GGA-PBE run on tetragonal SrHfSb2Se2 (P4mm) finished: volume per atom = 26.2 Å³/atom
RPBE run on monoclinic HfPtSe2Te2 (P2/m) finished: DOS near EF (about ±0.2 eV) = 0.289 states/eV per atom
GGA-PBE run on tetragonal LaRu2P2 (I4/mmm), +1.2% biaxial strain in the (110) plane finished: volume per atom = 18.2 Å³/atom
LDA run on cubic Ta (Im-3m) finished: density = 17.36 g/cm^3, average nearest-neighbour interatomic distance = 2.822 angstrom, a = 3.259 angstrom, ⟨dNN⟩ (Ta site, 8-fold coordination) = 2.822 angstrom [observed: density = 16.69 g/cm³ (bcc, 293 K), a = 3.3 Å (bcc, bulk)]
PBE+D3 run on monoclinic Si7C4Ge3 (Cm) finished: volume per atom = 14.2 Å³/atom
GGA-PBE run on monoclinic InGaNAs (Pm), +0.5% biaxial strain in the (001) plane finished: longest In bond length in the first coordination shell = 2.501 angstrom, ε⊥ (normal to the (001) plane) = -0.284 %
SevenNet-0 (machine-learned potential) run on tetragonal GeBiSbS4 (I-4m2) (remark: without LO-TO splitting) finished: ω_max(Γ) = 214 cm⁻¹
PBE+U run on hexagonal LuSc2Mn3O9 (P63cm) finished: max. atomic spin moment ms = 3.820 μB
PBE+U run on orthorhombic CuInO2 (Pna21) finished: calculated VBM–CBM gap = 0.46 eV
GGA-PBEsol run on ZnAl2Se4, 2D form finished: average nearest-neighbour interatomic distance = 2.395 angstrom, thickness d from the bottommost to the topmost atom = 9.496 angstrom, a = 3.832 angstrom, d_avg (Se site to first-shell neighbours) = 2.429 angstrom
GGA-PBEsol run on rhombohedral HfTa4C5 (R-3m), +0.5% biaxial strain in the (0001) plane finished: DOS near EF (about ±0.2 eV) = 0.270 states/eV per atom, energy relative to the unstrained structure = 1.089 meV/atom, direction-averaged in-plane stress σip (positive for tension) = 3.149 GPa
PET-OMAD-S (machine-learned potential) run on C7Si (P3m1) finished: elastic tensor component C44 = 293.1 GPa, ν_VRH = 0.129, HV (empirical estimate) = 49.23 GPa, longitudinal sound speed in the polycrystalline material = 14.89 km s⁻¹, transverse wave speed cT in a polycrystalline solid = 9.716 km s⁻¹, Debye temperature from elastic wave velocities = 1678 K
GGA-PBE run on trigonal HfTaNb4N6 (P3m1) finished: enthalpy of formation = -1.20 eV per atom
optB88-vdW run on monoclinic Sn3S2Se4 (C2/m), +1.5% biaxial strain in the (100) plane, other dimensions held finished: energy relative to the unstrained structure = 3.482 meV/atom, direction-averaged in-plane stress σip (positive for tension) = 1.338 GPa
GGA-PBE run on full-Heusler NbFe2Al (Fm-3m) finished: a = 5.907 angstrom, density = 7.462 g/cm^3, average nearest-neighbour interatomic distance = 2.558 angstrom, smallest first-neighbour distance of aluminum = 2.558 angstrom, longest Al bond length in the first coordination shell = 2.558 angstrom
r²SCAN run on rhombohedral RuRh (R-3m), -0.75% biaxial strain in the (11-20) plane finished: average Fermi velocity = 6.377 10⁵ m/s, energy relative to the unstrained structure = 3.513 meV/atom, direction-averaged in-plane stress σip (positive for tension) = -5.150 GPa